Calculated properties

- gaseous SiH4, name: silane: ωB97M-V//ωB97X-D3(BJ) H 1s share of the orbital emptied by vertical ionization 59 %, Si 3p share of the orbital emptied by vertical ionization 37 %, share of the orbital emptied by vertical ionization that lies outside the free atoms' occupied shells 4 %, root-mean-square radius of the orbital emptied by vertical ionization 1.6 Å
- gaseous NbH5, name: niobium pentahydride: ωB97M-V//ωB97X-D3(BJ) H 1s share of the orbital emptied by vertical ionization 57 %, Nb 4d share of the orbital emptied by vertical ionization 39 %, root-mean-square radius of the orbital emptied by vertical ionization 1.5 Å
- gaseous ScH2(NH2), name: amidodihydridoscandium: ωB97M-V//ωB97X-D3(BJ) H 1s share of the orbital emptied by vertical ionization 77 %, Sc 3d share of the orbital emptied by vertical ionization 16 %, share of the orbital emptied by vertical ionization that lies outside the free atoms' occupied shells 6 %, root-mean-square radius of the orbital emptied by vertical ionization 1.8 Å
- gaseous AlH3(OMe2), name: (dimethyl ether)trihydridoaluminium: ωB97M-V//ωB97X-D3(BJ) H 1s share of the orbital emptied by vertical ionization 70 %, Al 3p share of the orbital emptied by vertical ionization 24 %, root-mean-square radius of the orbital emptied by vertical ionization 1.7 Å
- gaseous SrH2, name: strontium dihydride: ωB97M-V//ωB97X-D3(BJ) H 1s share of the orbital emptied by vertical ionization 91 %, share of the orbital emptied by vertical ionization that lies outside the free atoms' occupied shells 7 %, root-mean-square radius of the orbital emptied by vertical ionization 2.2 Å
- gaseous TaH2F3, name: trifluorodihydridotantalum: ωB97M-V//ωB97X-D3(BJ) H 1s share of the orbital emptied by vertical ionization 56 %, Ta 5d share of the orbital emptied by vertical ionization 25 %, F 2p share of the orbital emptied by vertical ionization 14 %, root-mean-square radius of the orbital emptied by vertical ionization 1.7 Å
- gaseous BH2(OH), name: hydroxyborane: ωB97M-V//ωB97X-D3(BJ) H 1s share of the orbital emptied by vertical ionization 47 %, O 2p share of the orbital emptied by vertical ionization 26 %, B 2p share of the orbital emptied by vertical ionization 20 %, share of the orbital emptied by vertical ionization that lies outside the free atoms' occupied shells 5 %, root-mean-square radius of the orbital emptied by vertical ionization 1.5 Å
- gaseous InH3(AsH3), name: (arsine)trihydridoindium: ωB97M-V//ωB97X-D3(BJ) H 1s share of the orbital emptied by vertical ionization 67 %, In 5p share of the orbital emptied by vertical ionization 28 %, root-mean-square radius of the orbital emptied by vertical ionization 1.8 Å
- gaseous Zr(O)H2, name: dihydridooxozirconium: ωB97M-V//ωB97X-D3(BJ) H 1s share of the orbital emptied by vertical ionization 66 %, Zr 4d share of the orbital emptied by vertical ionization 21 %, O 2p share of the orbital emptied by vertical ionization 9 %, root-mean-square radius of the orbital emptied by vertical ionization 1.8 Å
- gaseous TaHF4, name: tetrafluorohydridotantalum: ωB97M-V//ωB97X-D3(BJ) H 1s share of the orbital emptied by vertical ionization 47 %, F 2p share of the orbital emptied by vertical ionization 21 %, Ta 5d share of the orbital emptied by vertical ionization 19 %, Ta 6s share of the orbital emptied by vertical ionization 8 %, root-mean-square radius of the orbital emptied by vertical ionization 1.5 Å
- gaseous AlH3(thf), name: trihydrido(tetrahydrofuran)aluminium: ωB97M-V//ωB97X-D3(BJ) H 1s share of the orbital emptied by vertical ionization 70 %, Al 3p share of the orbital emptied by vertical ionization 24 %, root-mean-square radius of the orbital emptied by vertical ionization 1.7 Å
- gaseous GaH3(OH2), name: aquatrihydridogallium: ωB97M-V//ωB97X-D3(BJ) H 1s share of the orbital emptied by vertical ionization 66 %, Ga 4p share of the orbital emptied by vertical ionization 26 %, root-mean-square radius of the orbital emptied by vertical ionization 1.7 Å
- gaseous LaH3, name: lanthanum trihydride: ωB97M-V//ωB97X-D3(BJ) H 1s share of the orbital emptied by vertical ionization 67 %, La 5d share of the orbital emptied by vertical ionization 26 %, share of the orbital emptied by vertical ionization that lies outside the free atoms' occupied shells 4 %, root-mean-square radius of the orbital emptied by vertical ionization 2.1 Å
- gaseous GaH3(py), name: trihydrido(pyridine)gallium: ωB97M-V//ωB97X-D3(BJ) H 1s share of the orbital emptied by vertical ionization 64 %, Ga 4p share of the orbital emptied by vertical ionization 26 %, root-mean-square radius of the orbital emptied by vertical ionization 1.9 Å
- gaseous BH3(NH3), name: amminetrihydridoboron: ωB97M-V//ωB97X-D3(BJ) H 1s share of the orbital emptied by vertical ionization 55 %, B 2p share of the orbital emptied by vertical ionization 39 %, share of the orbital emptied by vertical ionization that lies outside the free atoms' occupied shells 5 %, root-mean-square radius of the orbital emptied by vertical ionization 1.4 Å